Simulation summary

compound & space group & theory & longitudinal speed of sound [km/s] & transverse speed of sound [km/s] & Debye temperature [K] \\
\hline
YbFe₂O₄ & No. 166 & LDA & 5.43 & 2.52 & 373 \\